Calculated properties

| Formula | Symmetry | Theory | Volume per atom [Å³ per atom] |
|---|---|---|---|
| Ge₅C₂F₂ | P3̄m1 | r2SCAN+rVV10 | 17.9 |